Calculated properties

Formula, Space group, System, Method, Remark, Result
TiSiC2, Cm, "Sb substituting for Si (site 4 of 5), 10% Sb", r2SCAN+D3(BJ), -, net spin magnetisation per cell 0.980 μB; maximum site-projected spin moment 0.126 μB
6H-ZnS, P6_3mc, "Vac_Zn (q = 0) center (site 3 of 3), calculated in a cell of 36 atoms", DFT-PBEsol, doubtful, net spin magnetisation per cell 0.125 μB; maximum site-projected spin moment 0.019 μB
K2MnTe2, Ibam, "Sb_Te center, 25% Sb substitution", revPBE, -, net spin magnetisation per cell 9 μB; maximum site-projected spin moment 4.369 μB
MoSe2, -, "vanadium incorporated on the Mo sublattice in a sheet, 25% V substitution", SCAN, -, net spin magnetisation per cell 1 μB; maximum site-projected spin moment 0.761 μB
HfZr2TiO8, C222, "N_O center (next to 1 Hf and 2 Zr), 12.5% N substitution", DFT-PBE, -, net spin magnetisation per cell 1 μB; maximum site-projected spin moment 0.258 μB
InGaAl2P4, P-42m, "Pb substituting for In, 1 in 4", DFT-PBE, -, net spin magnetisation per cell 0.926 μB; maximum site-projected spin moment 0.104 μB
rhombohedral CrCl3, -, "Co_Cr center, 1 of 8 replaced", DFT-PBE, -, net spin magnetisation per cell 3 μB; maximum site-projected spin moment 2.641 μB
In3GaP2As2, Pm, "neutral As vacancy (next to 1 Ga and 3 In), 32-atom cell", DFT-PBE, doubtful, net spin magnetisation per cell 0.328 μB; maximum site-projected spin moment 0.073 μB
Ba2ZrTiO6, Fm-3m, "Vac_Zr (q = 0) center, calculated in a cell of 40 atoms", DFT-r2SCAN, "doubtful: the moment doesn't fit the electron count, so bands are partly filled on this k-mesh", net spin magnetisation per cell 3.334 μB; maximum site-projected spin moment 0.394 μB
Al2B3N5, R3m, "Si substituting for Al (site 2 of 2), 1 in 8", HSE06+D3(BJ), doubtful, net spin magnetisation per cell 0.500 μB; maximum site-projected spin moment 0.011 μB
demicheleite-(I) (BiSI), Pnma, "Se substituting for I, 1 in 8", r2SCAN+D4, -, net spin magnetisation per cell 1 μB; maximum site-projected spin moment 0.485 μB
galena (PbS), Fm-3m, "neutral S-on-Pb antisite, 32-atom cell", DFT-PBEsol, doubtful, net spin magnetisation per cell 1.921 μB
chalcopyrite MgSiP2, I-42d, "neutral P vacancy, 32-atom cell", DFT-PBE, -, net spin magnetisation per cell 0.925 μB; maximum site-projected spin moment 0.095 μB
cubic AlAs, -, "Si_As center, 1 of 27 replaced", r2SCAN+rVV10, doubtful, net spin magnetisation per cell 0.249 μB; maximum site-projected spin moment 0.031 μB
MgHg3ZnTe5, Imm2, "neutral Hg vacancy (site 1 of 3), 30-atom cell", DFT-PBE, "doubtful: the moment doesn't fit the electron count, so bands are partly filled on this k-mesh", net spin magnetisation per cell 0.580 μB; maximum site-projected spin moment 0.121 μB
ordered GaSe0.25S0.75, Pm, "Vac_Ga (q = 0) center (site 4 of 4), calculated in a cell of 32 atoms", PBE+D3(BJ), doubtful, net spin magnetisation per cell 0.007 μB; maximum site-projected spin moment 0.001 μB